gaseous V(O)H⁻, quartet, anion of: hydridooxovanadium
functional: ωB97X-D3(BJ)
harmonic vibrational frequency of mode 1 of 3 (ascending order): 398 cm^-1
harmonic vibrational frequency of mode 2 of 3 (ascending order): 961 cm^-1
harmonic vibrational frequency of mode 3 of 3 (ascending order): 1380 cm^-1

MoF2(ads) → MoF(ads) + F(ads) on Mo(110) at a F precoverage of 3.6 nm⁻², 1.12 nm² cell
functional: r2SCAN+rVV10//rev-vdW-DF2
remark: this method puts whole depositions too far uphill
reaction energy at infinite separation of the adsorbed species: 0.26 eV

pristine iridium (111) substrate, I atom (bonded to 3 Ir of the surface) of reacted HI (split into I (on Ir) and H (on Ir)), coverage 0.98 per nm²
functional: PBEsol ΔSCF on r2SCAN+rVV10 geometries
remark: its lab check passed, but had no case like this; other products may be lower
I 3d5/2 XPS peak position on a Fermi-referenced binding-energy scale calibrated with one measured line: 619.99 eV

1L MoS2, oxygen-for-sulfur substitution, 5.7 atoms/nm², reaction S(surface) + H2O(g) → O(surface) + H2S(g), 1.40 nm² cell
functional: RPBE//r2SCAN+rVV10
remark: not checked against measurements
cumulative average reaction energy up to this coverage, starting from zero: 1.02 eV
mean energy change of the reaction on going from 2.9 nm⁻² to this coverage: 1.09 eV

gas-phase dissociation CH2C≡CH⁺ → CHCCH + H⁺, parent molecule: propargyl radical
functional: ωB97M-V//ωB97X-D3(BJ)
remark: not checked against measurements
ΔE of dissociation at 0 K: 8.91 eV

loss of one H atom from adsorbed CH3C(CH3)NCCH2 to the surface, forming CH3C(CH2)NCCH2* and H*, on Si-terminated NiSi2(111)
functional: optB88-vdW//rev-vdW-DF2
remark: not checked against measurements
reaction energy at infinite separation of the adsorbed species: 0.03 eV

short-circuited TaN(111)/Al0.75Y0.25N(0001)/TaN(111) capacitor with a wurtzite film and N-terminated electrodes, 8 cation planes thick, ordered alloy with zigzag chains of the rarer cation, rock-salt TaN strained to fit the film, abrupt single-domain model, at the interface that the polarization points toward
functional: r2SCAN+rVV10
remark: not checked against measurements; the electrode is strained by up to 7.8%; an electrode reconstructed
out-of-plane separation Δz between the film's outermost cations and the electrode's terminating plane: 1.99 Å
vertical buckling in the electrode's terminating layer at the interface: 0.30 Å
σ_Bader (electrode half next to the interface): -4.54 e/nm²
⟨q_Bader⟩ of the film's outermost N atoms: -2.27 e
z(outermost N) − z(outermost cations) in the film (z pointing outward): -0.41 Å

the gas-phase reaction CH3CH2OH + SiH(NH2)3 → H2 + Si(NH2)3(OCH2CH3), second reactant: a molecular model of a hydride on nitride; surface modeled: silicon nitride
functional: transition-state theory with Eckart tunneling on ωB97M-V//ωB97X-D3(BJ)
remark: not checked against measurements
log10 k at 100 °C (high-pressure limit, k in cm³ molecule⁻¹ s⁻¹): -29.5
log10 k at 200 °C (high-pressure limit, k in cm³ molecule⁻¹ s⁻¹): -26.6
log10 k at 300 °C (high-pressure limit, k in cm³ molecule⁻¹ s⁻¹): -24.6
log10 k at 400 °C (high-pressure limit, k in cm³ molecule⁻¹ s⁻¹): -23.2

clean RuAl(110) surface, surface Al atom (bonded to 6 Ru and 4 Al, and to Cl of the adsorbate; level with the adsorbate-free surface's top heavy atom) beside adsorbed atomic Cl, coverage 1.00 per nm²
functional: r2SCAN on r2SCAN+rVV10 geometries
ground-state Bader charge of Al: 1.88 e
Q_Bader of Al (final state, incl. core-hole charge): 0.55 e

one Pb atom on free-standing graphene with a divacancy whose 4 rim atoms each carry one H
functional: HSE06+rVV10 on r2SCAN+rVV10 geometries
remark: not checked against measurements
ΔE‡ for passage through the sheet, relative to the landing site: 4.01 eV
ΔE‡ for passage through the sheet from the most stable site: 4.02 eV

reaction Ru(CO)2(PH3)(g) + e⁻ → Ru(CO)2⁺(g) + PH3(g) + 2e⁻
functional: B2GP-PLYP-D3(BJ)//ωB97X-D3(BJ)
remark: not checked against measurements
minimum energy thermochemically required for the reaction at 0 K: 9.40 eV

4H-SiC (P63mc) at a substitutional Sb doping level of 7.6×10²⁰/cm³ (1.56% of C lattice sites), periodic array of neutral dopants, site beside 4 Si (hexagonal), at the undoped r2SCAN lattice, site symmetry 3m, no spin-orbit coupling
functional: LAK on r2SCAN geometries
remark: not checked against measurements
computed energy gap of the pure host crystal: 3.008 eV

a-Al2O3 with a surface OH coverage of 7.2 per nm², reaction O-H* + Hf(OtBu)4 → O-Hf(OtBu)3* + tBuOH (Hf(OtBu)4 = tetrakis(tert-butoxo)hafnium), 2.22 nm² cell
functional: optB88-vdW//r2SCAN+rVV10
remark: not checked against measurements; one patch of a glass that a learned potential made; other bonds change too; the slab has a lower form
ΔE_rxn (separated reactants → adsorbed products): -2.40 eV
overall energy change of reaction from isolated reactants to isolated products: -1.56 eV
by-product desorption energy: 0.84 eV

clean Cu2O(111) surface, Cl atom (bonded to Cu of the surface) of the adsorbed product of the step HfCl4 → HfCl3* + Cl*, coverage 0.81 per nm²
functional: PBEsol ΔSCF on r2SCAN+rVV10 geometries
remark: not checked against measurements; another termination may be more stable; the surface is metastable, as it has a lower form; the product may have lower forms; less sure, as electrons probably drifted into a level that the hole pulls down
Cl 2p3/2 core-level shift (CLS) from the line of Cl bound to Hf in gas-phase HfCl4: -3.57 eV

polar Pca2_1 Hf0.5Zr0.5O2(001) slab between the Ti faces of two TiN(111) electrodes shorted together, 8 cation planes thick, ordered alloy, rock-salt TiN strained to fit the film, abrupt single-domain model, polarization counted from cubic fluorite, with 1/2 F added for each outermost cation at its top interface, polarized toward the top interface, at the interface that the polarization points away from
functional: r2SCAN+rVV10
remark: not checked against measurements
Hf(film)–Ti(electrode) contacts per unit interface area: 12.6 per nm²
length of the shortest contact between hafnium in the film and titanium in the electrode: 2.93 Å
average Hf–Ti contact length (Hf in the film, Ti in the electrode): 3.40 Å

hydrogen interstitial close to the amorphous Al2O3/amorphous In3GaZn2O8 interface, 5.3 Å into the amorphous In3GaZn2O8 from interface 1, bonded to 1 O at charge +1, bonded to 1 In + 1 Zn at charge -1
functional: hybrid DFT (HSE06)
remark: one site in one model
net spin polarization N↑ − N↓ in charge state -1: 0.00 Bohr magnetons
shortest bond length of the H atom, to Zn, charge state -1: 1.743 Å
partial charge of the hydrogen atom from intrinsic atomic orbitals, charge state -1: -0.38 e